Simulation summary

When Mg₃SbAs [No. 186] is calculated with HSE06+D3, the volume is 25 Å³ per atom. We ran r²SCAN+U on Na₂Ac₂V₃O₁₀ [No. 139] and found that its largest atomic moment is 0.75 μB, its magnetisation is 0.00 T and its lead of parallel spins over the best other order is -51 meV per magnetic atom. When Rb3TlF6 [I4/mmm] is calculated with DFT (r2SCAN), the density is 4.22 g/cm³, the energy above competing phases is 103 meV/atom and the cohesive energy is 3.51 eV/atom. When Li₂MgGe [No. 216] is calculated with hybrid DFT (HSE06), the calculated least direct gap is 1.88 eV.